DFT results

rhenium ditelluride, isolated sheet by DFT (LDA) -> density of states within about 0.2 eV of the Fermi level 0.704 states/eV per atom